Formula	System	Theory	Remark	Result
clean (100) surface of TiN	surface Ti atom (bonded to 5 N, and to I of the adsorbate; 0.1 Å below the adsorbate-free surface's top heavy atom; one of 3 alike) beside reacted SiI4 (split into I3Si (on Ti) and I (on Ti)), areal coverage of 0.86 per square nanometer	r2SCAN ΔSCF on r2SCAN+rVV10 geometries	its lab check passed, but had no case like this; other products may be lower	core-level Ti 2p3/2 binding-energy shift (relative to the substrate's own line) 0.20 eV; initial-state part of the Ti 2p3/2 shift (relative to the substrate's own line) 0.30 eV; final-state (screening) part of the Ti 2p3/2 shift (relative to the substrate's own line) -0.10 eV
anatase TiO2(101) fluorinated to 5.2 terminal and 5.2 bridging F per nm²	surface Ti atom (bonded to 2 F and 4 O, and to O of the adsorbate; 1.5 Å below the adsorbate-free surface's top heavy atom) beside intact adsorbed acetic acid, areal coverage of 0.86 per square nanometer	HSE06 ΔSCF on r2SCAN+rVV10 geometries	its lab check passed, but had no case like this; less sure for a transition metal in a compound	core-level Ti 2p3/2 binding-energy shift (relative to the substrate's own line) 0.79 eV
Si(100)-(2×1), with one OH and one H on each dimer, and every OH on the same side of the row	Ti atom (bonded to 4 O, and to O of the surface) of intact adsorbed Ti(OMe)4, coverage 0.85 per nm²	HSE06 ΔSCF on r2SCAN+rVV10 geometries	not checked against measurements; the surface is metastable, as it has a lower form; at best metastable, as a reacted form is lower; less sure, as electrons probably drifted into a level that the hole pulls down; less sure for a transition metal in a compound	core-level Ti 2p3/2 binding-energy shift (relative to Ti bonded to 4 O in gaseous Ti(OMe)4) -0.82 eV